First-principles data

Formula & Symmetry & Theory & Result \\
\hline
triclinic C$_{6}$Lu$_{5}$Sc$_{3}$ & P1, no. 1 & r2SCAN-L & hole mass (harmonic mean over directions) 0.224 m_e \\
tetragonal Au$_{3}$BaSi & I4mm, no. 107 & HSE06 & density of states within about 0.2 eV of the Fermi level 0.353 states/eV per atom \\